Hydrogen in an interstitial position paired with a boron-for-silicon substitution in beta-Si3N4 (total magnetic moment 1 μB for q = -1 and 0 μB for q = -2, metastable configuration at q = -1) was studied in DD-r2SCAN (remark: it has rearranged away from the named sites; one charge is never the lowest (negative U); the pair isn't bound at some charges; such values missed their lab check), where its emission linewidth at 0 K for electron capture by the -1 charge state equals 0.71 eV and its free-to-bound emission linewidth at 0 K (hole capture in charge state -2) equals 0.68 eV. Within HISS, tantalum in an interstitial position in monoclinic HfO2 (space group P21/c) (net spin moment: 0 μB for charge +5, 1 μB for charge +4) (remark: the same atoms are lower as another defect; an unsure charge correction; the host also self-traps holes; such values missed their lab check) is found to have a free-to-bound emission linewidth at 0 K (hole capture in charge state +4) of 0.52 eV. Within DFT-r2SCAN, yttrium in an interstitial position in diamond cubic Si (net spin moment: 1 μB for charge +2, 2 μB for charge +1) (remark: the spin is unsure; such values missed their lab check) is found to have an emission linewidth at 0 K for electron capture by the +2 charge state of 0.08 eV and a free-to-bound emission linewidth at 0 K (hole capture in charge state +1) of 0.09 eV. Silver in an interstitial position in 4H-SiC (total magnetic moment 1 μB for q = 0 and 0 μB for q = -1, metastable configuration at q = 0) was studied in DFT-r2SCAN (remark: one charge is never the lowest (negative U); such values missed their lab check), where its emission linewidth at 0 K for electron capture by the 0 charge state equals 0.37 eV and its free-to-bound emission linewidth at 0 K (hole capture in charge state -1) equals 0.39 eV. Within HISS, Te on O's site in α-quartz SiO2 (space group P3221) (net spin 2 μB at charge +2 and 1 μB at charge +1, in a metastable form at charge +1) (remark: such values missed their lab check) is found to have an emission linewidth at 0 K for electron capture by the +2 charge state of 0.56 eV and a free-to-bound emission linewidth at 0 K (hole capture in charge state +1) of 0.56 eV. Within DFT-r2SCAN, Re on Ga's site in zinc-blende GaAs (space group F-43m) (net spin 1 μB at charge +1 and 0 μB at charge 0) (remark: such values missed their lab check) is found to have an emission linewidth at 0 K for electron capture by the +1 charge state of 0.09 eV. Within DFT-HSE06, a chromium-for-gallium substitution in monoclinic Ga2O3 (at the Ga site with 6 O neighbors (average distance 2.00 Å), spin moment 1 μB in the +2 charge state and 2 μB in the +1 charge state, with the +2 charge state in a metastable structure) (remark: may be a broken-symmetry spin state; such values missed their lab check) is found to have an emission linewidth at 0 K for electron capture by the +2 charge state of 0.68 eV. Iridium in an interstitial position in hexagonal GaN (net spin moment: 0 μB for charge +1, 1 μB for charge 0) was studied in HISS (remark: a lower electronic state was found; such values missed their lab check), where its emission linewidth at 0 K for electron capture by the +1 charge state equals 0.28 eV and its free-to-bound emission linewidth at 0 K (hole capture in charge state 0) equals 0.30 eV. Within DFT-HSE06, Ga on Si's site next to a vacancy of Si in zinc-blende SiGe (space group F-43m) (an ordered alloy, net spin 0 μB at charge -1 and 1 μB at charge -2) (remark: the same atoms are lower as another defect; the spin is unsure; the pair isn't bound at some charges; such values missed their lab check) is found to have an emission linewidth at 0 K for electron capture by the -1 charge state of 0.10 eV and a free-to-bound emission linewidth at 0 K (hole capture in charge state -2) of 0.08 eV. Within DFT-HSE06, an oxygen vacancy defect paired with a lithium-for-zinc substitution in InGaZnO4 (space group P2/m) (cation-ordered structure, O site coordinated by 3 In + 1 Zn (mean distance 2.12 Å), total magnetic moment 1 μB for q = 0 and 0 μB for q = -1) (remark: one charge is never the lowest (negative U); such values missed their lab check) is found to have a free-to-bound emission linewidth at 0 K (hole capture in charge state -1) of 0.44 eV. Within DD-r2SCAN, an oxygen vacancy defect in A-type La2O3 (at the O site with 4 La neighbors (average distance 2.39 Å), spin moment 0 μB in the +2 charge state and 1 μB in the +1 charge state, with the +1 charge state in a metastable structure) (remark: the host also self-traps holes; such values missed their lab check) is found to have a free-to-bound emission linewidth at 0 K (hole capture in charge state +1) of 0.44 eV. A vacancy of Al in α-Al2O3 (space group R-3c) (net spin 2 μB at charge +1 and 3 μB at charge 0, in a metastable form at charge +1) was studied in DFT-r2SCAN (remark: may be a broken-symmetry spin state; the spin is unsure; such values missed their lab check), where its emission linewidth at 0 K for electron capture by the +1 charge state equals 0.55 eV.